Computed values

Within r2SCAN meta-GGA, an H atom (neighbours Zn at 1.62 Å (which has 3 O), Zn at 1.68 Å (3 O); nearest O at 2.81 and 3.01 Å) at interstitial H (charge -1; as H on metal; nearest metals Zn at 1.6 Å, Zn at 1.7 Å, Ga at 3.7 Å, In at 3.8 Å and Zn at 3.9 Å) in low-density amorphous structure of InGaZnO<sub>4</sub> at 4.75 grams per cubic centimetre (remark: such values missed their lab check, which had only other elements; a learned potential made the glass; usually not the lowest form at this charge; includes a lasting rearrangement of the glass) is found to have a quadrupole coupling C_Q of ²H of 0.059 MHz and a field-gradient asymmetry η of 0.64.